{"compound": "amorphous GaZnO_x (Ga/Zn = 1/2)", "system": "O atom (bonded to 3 Zn; 2.64 Å from the defect) at an O vacancy holding one H (charge -1; as H on metal; the missing O was bonded to 1 Ga and 3 Zn; nearest metals Zn at 1.3 Å, Ga at 1.7 Å, Zn at 2.0 Å, Zn at 2.1 Å and Zn at 3.2 Å)", "method": "r²SCAN", "remark": "such values missed their lab check; a learned potential made the glass; it may ionize in a larger cell; metals trap two of the electrons, and in HSE06 such forms are almost never as stable as charge +1", "NQCC C_Q for ¹⁷O [MHz]": 5.04, "asymmetry parameter of the nuclear quadrupole interaction": 0.47}
{"compound": "amorphous InZnO_x (In/Zn = 2/1)", "system": "O atom (bonded to 3 In and 1 Zn; 3.46 Å from the defect) at interstitial H (charge +1; as a hydroxyl; nearest metals Zn at 2.3 Å, In at 2.6 Å, In at 2.7 Å, In at 2.7 Å and In at 2.8 Å)", "method": "LAK on r²SCAN geometries", "remark": "such values missed their lab check; a learned potential made the glass; the structure isn't a minimum in HSE06; the sign means little, as η is near 1", "NQCC C_Q for ¹⁷O [MHz]": -1.42}
{"compound": "amorphous In-Zn oxide (In:Zn = 5:1)", "system": "O atom (bonded to 3 In and 1 Zn; 2.59 Å from the defect) at an O vacancy holding two H (charge 0; as two H on metals; the missing O was bonded to 2 In and 1 Zn; nearest metals Zn at 2.0 Å, In at 2.2 Å, In at 2.5 Å, Zn at 2.7 Å and In at 3.5 Å)", "method": "LAK on r²SCAN geometries", "remark": "such values missed their lab check; a learned potential made the glass; includes a lasting rearrangement of the glass; the sign means little, as η is near 1", "NQCC C_Q for ¹⁷O [MHz]": 0.66}
{"compound": "In-Ga-Zn oxide (amorphous, 2:3:1 metal atomic ratio)", "system": "O atom (bonded to 3 In and 1 Zn; 3.74 Å from the defect) at an O vacancy (charge 0; the missing O was bonded to 3 In and 1 Ga; nearest metals In at 1.7 Å, In at 2.3 Å, Ga at 2.5 Å, Ga at 2.8 Å and In at 2.8 Å)", "method": "HSE06 on r²SCAN geometries", "remark": "such values missed their lab check; a learned potential made the glass", "NQCC C_Q for ¹⁷O [MHz]": 1.62}
{"compound": "amorphous GaZnO_x (Ga/Zn = 5/1)", "system": "O atom (neighbours Ga at 1.84 Å (which has 4 O), Ga at 1.89 Å (4 O), Ga at 1.96 Å (4 O); 1.68 Å from the defect) at an O vacancy holding two H (charge 0; as two H on metals; the missing O was bonded to 3 Ga; nearest metals Ga at 1.7 Å, Ga at 1.9 Å, Ga at 2.0 Å, Ga at 3.2 Å and Zn at 3.2 Å)", "method": "LAK on r²SCAN geometries", "remark": "such values missed their lab check; a learned potential made the glass; includes a lasting rearrangement of the glass", "NQCC C_Q for ¹⁷O [MHz]": 6.76, "asymmetry parameter of the nuclear quadrupole interaction": 0.39}
{"compound": "amorphous In-Ga oxide (In:Ga = 1:5)", "system": "O atom (bonded to 1 In and 2 Ga; 2.30 Å from the defect) at interstitial H (charge -1; as a hydroxyl; nearest metals Ga at 2.6 Å, Ga at 2.6 Å, Ga at 2.8 Å, Ga at 2.8 Å and In at 3.0 Å)", "method": "LAK on r²SCAN geometries", "remark": "such values missed their lab check; a learned potential made the glass; the structure isn't a minimum in HSE06; metals trap two of the electrons, and in HSE06 such forms are almost never as stable as charge +1; includes a lasting rearrangement of the glass", "NQCC C_Q for ¹⁷O [MHz]": 5.55}
{"compound": "In-Ga-Zn oxide (amorphous, 2:1:3 metal atomic ratio)", "system": "O atom (bonded to 2 In and 1 Ga; 2.26 Å from the defect) at an O vacancy (charge +2; the missing O was bonded to 1 In, 1 Ga and 2 Zn; nearest metals Zn at 2.1 Å, Zn at 2.3 Å, In at 2.4 Å, Ga at 2.4 Å and Zn at 3.3 Å)", "method": "LAK on r²SCAN geometries", "remark": "such values missed their lab check; a learned potential made the glass", "NQCC C_Q for ¹⁷O [MHz]": 3.55}
{"compound": "amorphous InGaO_x (In/Ga = 2/1)", "system": "O atom (bonded to 4 In at 2.12 to 2.33 Å), pristine, quenched model 8", "method": "r²SCAN with semicore states", "remark": "such values missed their lab check; a learned potential made the glass", "NQCC C_Q for ¹⁷O [MHz]": 1.91}
{"compound": "amorphous GaZnO_x (Ga/Zn = 2/1)", "system": "O atom (bonded to 2 Ga and 1 Zn at 1.83 to 2.12 Å), pristine, quenched model 6", "method": "r²SCAN with semicore states", "remark": "such values missed their lab check; a learned potential made the glass", "NQCC C_Q for ¹⁷O [MHz]": 4.01}
{"compound": "amorphous In-Ga-Zn oxide (In:Ga:Zn = 1:3:6)", "system": "O atom (bonded to 2 Ga and 1 Zn at 1.84 to 2.09 Å), defect-free, quenched sample 7", "method": "LAK on r²SCAN geometries", "remark": "such values missed their lab check; a learned potential made the glass", "NQCC C_Q for ¹⁷O [MHz]": 5.16}
{"compound": "amorphous InGaO_x (In/Ga = 1/1)", "system": "O atom (bonded to 2 In and 1 Ga; 2.71 Å from the defect) at an O vacancy holding one H (charge +1; as H on metal; the missing O was bonded to 3 In and 1 Ga; nearest metals In at 2.0 Å, In at 2.1 Å, Ga at 2.4 Å, In at 2.6 Å and In at 3.8 Å)", "method": "LAK on r²SCAN geometries", "remark": "such values missed their lab check; a learned potential made the glass", "NQCC C_Q for ¹⁷O [MHz]": 5.08}
{"compound": "In-Ga-Zn oxide (amorphous, 1:4:1 metal atomic ratio)", "system": "O atom (bonded to 1 In and 2 Ga; 2.46 Å from the defect) at an O vacancy holding one H (charge -1; as H on metal; the missing O was bonded to 1 In and 2 Ga; nearest metals In at 1.8 Å, Ga at 1.8 Å, Ga at 2.4 Å, Ga at 3.2 Å and Ga at 3.3 Å)", "method": "LAK on r²SCAN geometries", "remark": "such values missed their lab check; a learned potential made the glass; metals trap two of the electrons, and in HSE06 such forms are almost never as stable as charge +1", "NQCC C_Q for ¹⁷O [MHz]": 4.11}
{"compound": "amorphous InGaO_x (In/Ga = 1/2)", "system": "O atom (bonded to 2 In and 2 Ga at 1.87 to 2.33 Å), pristine, quenched model 4", "method": "LAK on r²SCAN geometries", "remark": "such values missed their lab check; a learned potential made the glass", "NQCC C_Q for ¹⁷O [MHz]": -1.66}
{"compound": "In-Ga-Zn oxide (amorphous, 3:2:1 metal atomic ratio)", "system": "O atom (bonded to 2 In and 1 Ga at 1.85 to 2.19 Å), pristine, quenched model 3", "method": "r²SCAN with semicore states", "remark": "such values missed their lab check; a learned potential made the glass", "NQCC C_Q for ¹⁷O [MHz]": 3.36}
{"compound": "amorphous GaZnO_x (Ga/Zn = 1/5)", "system": "O atom (bonded to 4 Zn at 1.93 to 2.08 Å), pristine, quenched model 7", "method": "r²SCAN with semicore states", "remark": "such values missed their lab check; a learned potential made the glass", "NQCC C_Q for ¹⁷O [MHz]": 3.96}
{"compound": "In-Ga-Zn oxide (amorphous, 3:1:1 metal atomic ratio)", "system": "O atom (bonded to 1 In, 1 Ga and 1 Zn at 1.81 to 2.11 Å), pristine, quenched model 6", "method": "r²SCAN with semicore states", "remark": "such values missed their lab check; a learned potential made the glass", "NQCC C_Q for ¹⁷O [MHz]": 5.74}